Calculated properties

Task: estimate the r2SCAN+rVV10 result for a 3-atom Mo cluster on bare IrO2(110) (lowest flat-lying form) (remark: may include a change of the surface itself; the thin slab distorts).
Answer: shortest Mo-Mo distance within the cluster 2.24 Å, shortest distance to a surface O atom 1.96 Å, net Bader charge on the cluster 3.21 e, net Hirshfeld spin moment on the cluster 0.9 μB and adhesion energy against the free cluster frozen in this shape (positive if bound) 12.98 eV